First-principles data

Formula  Symmetry  System  Theory  Remark  Result
RuNiCu9Al  P3m1  -  r2SCAN+rVV10  -  density of electronic states g(E) within roughly 0.4 eV on either side of the Fermi level 0.578 states/eV per atom
CoS2 (cobalt disulfide)  Pa-3, cubic  neutral S vacancy defect (v_{S}), 24 atoms per supercell  r2SCAN  -  density of electronic states g(E) within roughly 0.4 eV on either side of the Fermi level 0.300 states/eV per atom; spin polarization around the Fermi energy 98.75 %; total spin moment per cell 8 μB; maximum local spin moment 1.298 μB
Al3Ir  P63/mmc, hexagonal  Al-site Hg (Hg_{Al}) (3-fold site), 4.17% Hg doping  r2SCAN+rVV10  -  density of electronic states g(E) within roughly 0.4 eV on either side of the Fermi level 0.170 states/eV per atom
Ni2CoMgN  P4/mmm, tetragonal  neutral Co vacancy defect (v_{Co}), 30 atoms per supercell  PBEsol  -  density of electronic states g(E) within roughly 0.4 eV on either side of the Fermi level 0.692 states/eV per atom; spin polarization around the Fermi energy -5.94 %; total spin moment per cell 5.526 μB; maximum local spin moment 1.050 μB
Ru3MoSi2  P4/mmm, tetragonal  Ru-site Pt (Pt_{Ru}) (13-fold site), substituted fraction x = 1/12  HSE06  -  density of electronic states g(E) within roughly 0.4 eV on either side of the Fermi level 0.244 states/eV per atom
Rh4Sc  C2/m, monoclinic  -  r2SCAN+SOC  -  density of electronic states g(E) within roughly 0.4 eV on either side of the Fermi level 0.988 states/eV per atom
W5Nb2C2N5  P-6m2, hexagonal  -  SCAN  -  density of electronic states g(E) within roughly 0.4 eV on either side of the Fermi level 0.332 states/eV per atom
Mg14NiSn  Amm2  -  LAK  -  density of electronic states g(E) within roughly 0.4 eV on either side of the Fermi level 0.361 states/eV per atom
RhIr6Mo  P-6m2, hexagonal  neutral Ir vacancy defect (v_{Ir}) (site 1 of 2), 24 atoms per supercell  HSE06  -  density of electronic states g(E) within roughly 0.4 eV on either side of the Fermi level 0.729 states/eV per atom
Fe2CoGe  F-43m  Li substituting for Ge, 1 in 8  PBEsol  doubtful: the average over energy may be far from the value at the Fermi level itself, and can even change the other way  density of electronic states g(E) within roughly 0.4 eV on either side of the Fermi level 0.673 states/eV per atom; spin polarization around the Fermi energy -2.04 %
TiVW4N6  Pm  neutral N vacancy (site 1 of 6), 24-atom cell  rev-vdW-DF2  -  density of electronic states g(E) within roughly 0.4 eV on either side of the Fermi level 0.348 states/eV per atom
Ni3Cu3Al2  R3m  neutral Al vacancy (8-fold site), 32-atom cell  r2SCAN+rVV10  -  density of electronic states g(E) within roughly 0.4 eV on either side of the Fermi level 0.559 states/eV per atom